Formula	System	Theory	Remark	Result
gas-phase reaction Ta(iPr)Cl4 → TaHCl4 + propene	-	CCSD(T)//PBE0-D3(BJ)	not checked against measurements	ΔH_rxn at 298 K 108.9 kJ/mol
the gas-phase silylation PtCl2(CO)2 + SiH2Cl2 → Pt(SiHCl2)Cl(CO)2 + HCl	-	PBE0-D3(BJ)//ωB97X-D3(BJ)	not checked against measurements	ΔrH(298 K) -31.5 kJ/mol
gas-phase reaction In(OMe)3 + NH3 → In(NH2)(OMe)2 + MeOH	-	ωB97M(2)//PBE0-D3(BJ)	not checked against measurements	ΔH_rxn at 298 K 10.9 kJ/mol
gas-phase reaction AlCl → Al + Cl	-	ωB97M-V//PBE0-D3(BJ)	not checked against measurements	ΔrH(298 K) 516.8 kJ/mol
gas-phase reaction Al(C2H5)2(acac) → Al(CH3C(O)CHC(CH2)O)(C2H5) + C2H6	acac: acetylacetonate	r²SCAN+rVV10//PBE0-D3(BJ)	not checked against measurements	ΔrH(298 K) 100.4 kJ/mol
gas-phase reaction Zr(N(CH3)2)3Cp → Zr(N(CH3)2)2(CH3N)Cp + CH3	-	ωB97M-V//PBE0-D3(BJ)	not checked against measurements	ΔrH(298 K) 338.4 kJ/mol
gas-phase reaction ZnMe(NHMe) → ZnHMe + HN=CH2	-	ωB97M(2)//PBE0-D3(BJ)	not checked against measurements	ΔH_rxn at 298 K 120.1 kJ/mol
gas-phase reaction SnH2 → Sn + H2	-	r²SCAN-D4//PBE0-D3(BJ)	not checked against measurements; spin-orbit coupling is treated only roughly	ΔH_rxn at 298 K 56.4 kJ/mol